Formula & System & Functional & Remark & Expansion across the wall [pm] \\
\hline
180° ferroelectric domain wall lying in the (21$\bar{3}$0) plane of wurtzite AlN & IDB* inversion domain boundary, kinks every 2½ unit cells, wall step by motion of these kinks, biaxial strain of +5% normal to the c axis & r2SCAN+rVV10 & this method missed its lab check & 4 \\